First-principles data

ordered Hf₀.₂₅Ti₀.₇₅O₂ (space group P-1), Sm_Hf defect by r²SCAN with HSE06 band edges -> emission FWHM at room temperature for electron capture in charge state 0 0.64 eV
Si2N2O, P migration by the interstitial mechanism, orthorhombic, charge +1 by RPA+ on r²SCAN's orbitals (remark: this method missed its lab check) -> barrier height for migration in the [0 0 1] direction 0.98 eV
WS2 (space group P63/mmc), Be migration by the interstitial mechanism, bulk 2H, charge +2 by HSE06 -> migration barrier in the (0 0 1) plane 0.72 eV
AlB2-type zirconium boride (space group P6/mmm), V_Zr (q = 0) defect, Zr-rich by r2SCAN -> formation energy of the unrelaxed defect 5.61 eV, change in total magnetization 0.0 μB